Calculated properties

HSE06 run on wurtzite GaN, Mg_Ga-Ca_Ga associate, q = 0, S = 1, approximate C1 symmetry finished: total net spin on calcium atoms = 0.09 electrons, total net spin on gallium atoms = -0.04 electrons, total net spin on magnesium atoms = 0.00 electrons, total net spin on nitrogen atoms = 1.95 electrons
DD-PBE0 on HSE06 geometries run on monoclinic HfO₂, Nb_Hf-Ca_Hf associate, q = 0, S = 1/2, approximately C1 symmetry (remark: this charge is never the stable one) finished: total net spin on calcium atoms = 0.00 electrons, total net spin on hafnium atoms = -0.03 electrons, total net spin on niobium atoms = 0.00 electrons, total net spin on oxygen atoms = 1.03 electrons